Computed values

When W₂Se₃S (space group R3m) is calculated with r2SCAN+rVV10, the shear modulus is 38 GPa and the Young's modulus is 92 GPa.
When CaFe2As2 (space group P-3m1) is calculated with r²SCAN, the shear modulus is 38 GPa and the Young's modulus is 97 GPa.